At the SevenNet-0 (machine-learned potential) level, Bi6O12W (space group No. 148) shows a bulk modulus of 71 GPa.
At the MACE-MPA-0 (machine-learned potential) level, Rh2ZnMg (space group P4/mmm) shows a bulk modulus of 126 GPa.
According to hybrid DFT (HSE06), STeY2 (space group No. 194) has a bulk modulus of 81 GPa.
At the SevenNet-l3i5+D3(BJ) (machine-learned potential) level, AlN8Sc7 (space group No. 139) shows a bulk modulus of 215 GPa.
At the PET-OMAD-S (machine-learned potential) level, AgCu4Rh (space group No. 123) shows a bulk modulus of 160 GPa.
At the DFT (PBEsol) level, Ru4AlSn3 (space group Im-3m) shows a bulk modulus of 204 GPa.
According to DFT (PBEsol), CaCu4Pt (space group No. 187) has a bulk modulus of 124 GPa.
According to DFT (PBEsol), O6PbRaTe (space group No. 149) has a bulk modulus of 79 GPa.
According to PET-OMAD-S+D3(BJ) (machine-learned potential), Au3CsRb2Sb2 (space group No. 166) has a bulk modulus of 27 GPa.
According to PET-MAD-S 1.6+D3(BJ) (machine-learned potential), AsBe2Na2P (space group No. 12) has a bulk modulus of 49 GPa.
According to PET-MAD-S 1.6+D3(BJ) (machine-learned potential), Mg3SeTe2 (space group No. 119) has a bulk modulus of 40 GPa.
At the DFT (PBEsol) level, Co2GaV (space group No. 123) shows a bulk modulus of 217 GPa.
At the PET-OMat-S (machine-learned potential) level, AsCaMgN3 (space group No. 4) shows a bulk modulus of 113 GPa.
At the PET-OMat-S (machine-learned potential) level, TiFeIrIn (space group F-43m) shows a bulk modulus of 164 GPa.
At the BEEF-vdW level, Cu3Nb (space group No. 123) shows a bulk modulus of 134 GPa.
According to DFT (PBEsol), AgCuS4Tl2 (space group No. 121) has a bulk modulus of 62 GPa.
At the PET-OMAD-S (machine-learned potential) level, Al2RuZr (space group No. 216) shows a bulk modulus of 147 GPa.
At the DFT (PBEsol) level, B4P2AsSb (space group P-4m2) shows a bulk modulus of 143 GPa.
At the rVV10 level, Sb3ScSe2Te4 (space group No. 6) shows a bulk modulus of 31 GPa.
According to PET-OMAD-S (machine-learned potential), BaCu2GaS4 (space group No. 121) has a bulk modulus of 64 GPa.
According to DFT (PBEsol), CaGa2N4Zn2 (space group No. 8) has a bulk modulus of 135 GPa.
According to SevenNet-0 (machine-learned potential), TaTiFe4 (space group F-43m) has a bulk modulus of 139 GPa.
According to Stillinger-Weber (force field), Cd3S4Se2Zn3 (space group No. 156) has a bulk modulus of 70 GPa.
According to BEEF-vdW, CoSi2WZr (space group No. 119) has a bulk modulus of 177 GPa.